Simulation summary

HBr adsorbed on Al-terminated γ-TiAl(110) precovered with 7.3 Br per nm², 1.37 nm² cell
functional: rev-vdW-DF2
remark: the surface itself rearranges; an adsorbed state may be short-lived; the layer has a lower arrangement that the search missed; may include a further rebuilding of the surface
nearest surface Al distance from adsorbate Br: 2.67 Å
internal Br-H bond length of the adsorbate: 1.54 Å

adsorbed Br atom on the Al-terminated Al3Ti(110) surface precovered with 5.7 Al(CH3)/nm², 1.4 nm² cell
functional: rev-vdW-DF2
remark: an adsorbed state may be short-lived; the layer has a lower arrangement that the search missed; the search may have missed a lower arrangement of the layer
nearest surface Al distance from adsorbate Br: 2.54 Å